{"compound": "zincite (zinc(II) oxide)", "system": "Vac_Zn defect, charge -2, atom: O with 3 Zn at 1.88 to 1.89 Å, 2.2 Å from the defect", "method": "HSE06 ΔSCF on r2SCAN geometries", "remark": "such values missed their lab check", "core-level O 1s binding-energy shift (relative to the perfect crystal) [eV]": -1.91}
{"compound": "bare, unpassivated (110) RuAl", "system": "O atom (bonded to C, and to Ru of the surface; one of 3 alike) of intact adsorbed tricarbonyl(2,3-dimethylbutadiene)ruthenium, adsorption density 1.00 nm⁻²", "method": "r2SCAN ΔSCF on r2SCAN+rVV10 geometries", "remark": "not checked against measurements; at best metastable, as a reacted form is lower", "core-level O 1s binding-energy shift (relative to O bonded to C in gaseous Ru(dmbd)(CO)3, after adding the adsorbate-free surface's work function) [eV]": -3.48, "initial-state part of the O 1s shift (relative to O bonded to C in gaseous Ru(dmbd)(CO)3, after adding the adsorbate-free surface's work function) [eV]": -0.46, "final-state (screening) part of the O 1s shift (relative to O bonded to C in gaseous Ru(dmbd)(CO)3, after adding the adsorbate-free surface's work function) [eV]": -3.02}
{"compound": "low-density amorphous InGaZnO4 (5.24 g/cm³)", "system": "O atom (neighbours Ga at 1.87 Å (which has 5 O), Zn at 1.96 Å (4 O), In at 2.10 Å (5 O)), quenched structure 4, no defects", "method": "LAK ΔSCF on r2SCAN geometries", "remark": "not checked against measurements; a learned potential made the glass", "core-level O 1s binding-energy shift (relative to its element's mean in the defect-free film) [eV]": -0.47}
{"compound": "amorphous SiO2 with a monoclinic HfO2(001) overlayer", "system": "O atom (bonded to 1 Si at 1.66 Å and 2 Hf at 2.18 to 2.26 Å; 2.1 Å from the defect's centre; 0.1 Å into the amorphous SiO2 from the interface) at an O vacancy (charge +2; 0.5 Å into the monoclinic HfO2 from the interface) in a stack", "method": "HSE06 ΔSCF", "remark": "atoms' shifts narrowly missed their lab check; one small model of the interface; atoms move off their sites", "core-level O 1s binding-energy shift (relative to the same atom without the defect) [eV]": 1.00}